Computed values

Q: What does r²SCAN+rVV10 give for Na<sub>2</sub>MgHfTe<sub>4</sub> (sodium magnesium hafnium telluride) (P2/m, #10)?
A: The hole mass (along b) is 0.22 m_e, the hole mass (at 4° from a) is 0.79 m_e and the hole mass (at 4° from the normal to the ab plane) is 3.5 m_e.

Q: What does r²SCAN give for O<sub>14</sub>P<sub>5</sub>Sb (Pnma, #62)?
A: The hole mass (along b) is 4.2 m_e, the hole mass (along a) is 11 m_e and the hole mass (along c) is 13 m_e.

Task: estimate the r²SCAN+U+rVV10 result for C3H8CoN2O6 (P212121).
Answer: hole mass (along b) 16 m_e, hole mass (along a) 17 m_e and hole mass (along c) 42 m_e

Q: What does r²SCAN give for RbBa<sub>2</sub>NpO<sub>5</sub> (rubidium barium neptunium oxide) (Immm, #71)?
A: The hole mass (along b) is 15 m_e.